Simulation summary

crystal & symmetry & case & theory & remark & formation energy E$_{f}$ [eV] \\
\hline
Mg2VIn3S8 & R-3m & neutral Cu interstitial, 28-atom cell, from the pure elements & TM & doubtful: it includes the strain energy of another functional's geometry & 0.4 \\
orthorhombic ordered AlAs$_{0.2}$Sb$_{0.8}$ & Imm2, No. 44 & neutral Sb vacancy defect (site 1 of 2), pure-element reservoirs, 50-atom supercell & DFT-PBEsol & - & 3.3 \\
monoclinic Ga$_{2}$SSe$_{2}$ & Cm, No. 8 & neutral Se vacancy defect (3-fold site), pure-element reservoirs, 30-atom supercell & hybrid DFT (HSE06) & doubtful: it includes the strain energy of another functional's geometry & 3.1 \\
SrPd2Zn & C2/m & neutral Pd-on-Sr antisite (20-fold site), 36-atom cell, from the pure elements & DFT (r2SCAN) & - & 1.5 \\
Rb2Li4SbBi & Pmm2 & neutral Li-on-Sb antisite, 32-atom cell, from the pure elements & DFT (LDA) & doubtful: it includes the strain energy of another functional's geometry & 3.6 \\
hexagonal TiPdGe & P$\bar{6}$m2, No. 187 & neutral Ti-on-Ge antisite defect, pure-element reservoirs, 36-atom supercell & optPBE-vdW & doubtful: it includes the strain energy of another functional's geometry & 1.5 \\
CsLaPbF6 & P3 & neutral Li interstitial, 27-atom cell, from the pure elements & AM05 & doubtful: it includes the strain energy of another functional's geometry & 0.1 \\
SrCa2Pt & Pnma & neutral O interstitial, 32-atom cell, from the pure elements & LAK & doubtful: it includes the strain energy of another functional's geometry & -5.8 \\
trigonal Zr$_{6}$IrSb$_{2}$ & P31m, No. 157 & neutral Sb vacancy defect, pure-element reservoirs, 27-atom supercell & SevenNet-0 (machine-learned potential) & - & 3.2 \\
rhombohedral CsHSe & R3m, No. 160 & neutral H interstitial, pure-element reservoirs, 36-atom supercell & hybrid DFT (HSE06) & - & 1.3 \\
YRuZn2 & I4/mmm & neutral Zn vacancy, 32-atom cell, from the pure elements & DFT-PBEsol & - & 0.9 \\
monoclinic ZrCl$_{2}$I$_{2}$ & P2/c, No. 13 & neutral Cu in an interstitial position, pure-element reservoirs, 30-atom supercell & DFT (LDA) & doubtful: it includes the strain energy of another functional's geometry & 1.2 \\
cubic NbIr$_{7}$ & Fm$\bar{3}$m, No. 225 & neutral Ir vacancy defect (next to 12 Ir), in the iridium-rich limit, using a cell of 32 atoms & DFT (r2SCAN) & doubtful & 1.9 \\
trigonal ordered In$_{0.125}$Ga$_{0.75}$Al$_{0.125}$N & P3m1, No. 156 & neutral N vacancy defect (site 7 of 8), pure-element reservoirs, 48-atom supercell & PET-OMat-S (machine-learned potential) & - & 2.8 \\
cubic MoPtNi$_{4}$ & F$\bar{4}$3m, No. 216 & neutral Pt vacancy defect, pure-element reservoirs, 24-atom supercell & DFT (r2SCAN) & - & 3.0 \\
orthorhombic Mo$_{2}$RhPt & Pmm2, No. 25 & neutral Mo vacancy defect (site 2 of 2), pure-element reservoirs, 32-atom supercell & DFT-PBEsol & - & 2.9 \\
tetragonal Tl$_{2}$CdGeSe$_{4}$ & I$\bar{4}$2m, No. 121 & neutral Tl vacancy defect, pure-element reservoirs, 32-atom supercell & DFT (LDA) & doubtful: it includes the strain energy of another functional's geometry & 1.4 \\
hexagonal Ta$_{4}$Cu$_{3}$ & P6/mmm, No. 191 & neutral Cu-on-Ta antisite defect (14-fold site), in the copper-rich limit, using a cell of 28 atoms & DFT (r2SCAN) & - & 1.0 \\
MgLaGa2Al & I-4m2 & neutral La-on-Mg antisite, 25-atom cell, from the pure elements & DFT-PBEsol & - & 1.4 \\
La4Te3S & R-3m & neutral Te vacancy (site 2 of 2), 32-atom cell, from the pure elements & hybrid DFT (HSE06) & doubtful: it includes the strain energy of another functional's geometry & 4.1 \\
tetragonal ScGa$_{3}$Al$_{2}$N$_{6}$ & P$\bar{4}$m2, No. 115 & neutral O in an interstitial position, pure-element reservoirs, 48-atom supercell & DFT-PBEsol & - & -0.4 \\
tetragonal La$_{4}$In$_{2}$O & I4/mmm, No. 139 & neutral La vacancy defect (next to 2 O), pure-element reservoirs, 35-atom supercell & hybrid DFT (HSE06) & doubtful: it includes the strain energy of another functional's geometry & 1.7 \\
orthorhombic CdZn$_{2}$SeTe$_{2}$ & C222, No. 21 & neutral Se-on-Te antisite defect, pure-element reservoirs, 24-atom supercell & r2SCAN+SOC & doubtful: it includes the strain energy of another functional's geometry & -0.5 \\
tetragonal ZrGaAl$_{2}$ & I4/mmm, No. 139 & neutral Ga-on-Al antisite defect, pure-element reservoirs, 36-atom supercell & PBEsol+SOC & - & -0.1 \\